Computed values

Compound; Symmetry; Case; Theory; Result; lab value
Cd5HgSe6; R3; Bi substituting for Se (site 3 of 4), 1 in 12; r2SCAN meta-GGA; "lattice parameter a 7.544 Å; cell length c 21.66 Å; average nearest-neighbor distance at the 4-coordinate dopant site 2.855 Å; ΔV/V (per-atom volumes) 2.360 %"; -
Sr2P; R-3m; -; r2SCAN meta-GGA; "lattice parameter a 4.460 Å; cell length c 22.42 Å; density ρ 2.659 g cm⁻³; mean distance to the closest neighbouring atom 3.011 Å; minimum atomic pair distance r_min 3.011 Å"; -
full-Heusler FeCo2Ge; -; bismuth dopant on a cobalt site, substitution level 1/16; r2SCAN meta-GGA; "lattice parameter a 5.821 Å; average nearest-neighbor distance at the 8-coordinate dopant site 2.710 Å; ΔV/V (per-atom volumes) 6.302 %"; -
B2 PdCu; Pm-3m; -; r2SCAN meta-GGA; lattice parameter a 2.980 Å; a = 2.99 Å (CsCl type)
ordered Cs0.5Rb0.5CdSb; P4mm; silicon dopant on an antimony site (site 1 of 2), substitution level 1/8; r2SCAN meta-GGA; "lattice parameter a 4.870 Å; cell length c 8.945 Å; average nearest-neighbor distance at the 4-coordinate dopant site 2.775 Å; ΔV/V (per-atom volumes) -1.934 %"; -
MoRu2Ni; P4/mmm; gold dopant on a ruthenium site, substitution level 1/16; r2SCAN meta-GGA; "lattice parameter a 3.818 Å; cell length c 3.661 Å; average nearest-neighbor distance at the 12-coordinate dopant site 2.720 Å; ΔV/V (per-atom volumes) 0.911 %"; -
GeSiO4; Pc; -; r2SCAN meta-GGA; "lattice parameter a 5.104 Å; cell parameter along the b axis 7.051 Å; cell length c 5.143 Å"; -
Y3Zr3TaN8; R-3m; hafnium dopant on a zirconium site, substitution level 1/12; r2SCAN meta-GGA; "lattice parameter a 6.513 Å; cell length c 16.54 Å; average nearest-neighbor distance at the 6-coordinate dopant site 2.249 Å; ΔV/V (per-atom volumes) -0.143 %"; -
ZrTiSnS6; R3; -; rVV10; "lattice parameter a 6.311 Å; cell length c 17.48 Å; density ρ 3.718 g cm⁻³; mean distance to the closest neighbouring atom 2.494 Å; average spacing between adjacent layers 5.827 Å"; -
NiAs-type SnCu; P63/mmc; Ag substituting for Cu, 1 in 16; r2SCAN meta-GGA; "lattice parameter a 4.151 Å; cell length c 5.071 Å; average nearest-neighbor distance at the 8-coordinate dopant site 2.754 Å; ΔV/V (per-atom volumes) 1.563 %"; -
L12 AuCu3; Pm-3m; sodium dopant on a copper site, substitution level 1/24; r2SCAN meta-GGA; "lattice parameter a 3.755 Å; average nearest-neighbor distance at the 12-coordinate dopant site 2.730 Å; ΔV/V (per-atom volumes) 1.724 %"; -
ZrNbV4; F-43m; Sc substituting for Zr, 1 in 4; r2SCAN meta-GGA; "lattice parameter a 7.228 Å; average nearest-neighbor distance at the 16-coordinate dopant site 3.027 Å; ΔV/V (per-atom volumes) -0.057 %"; -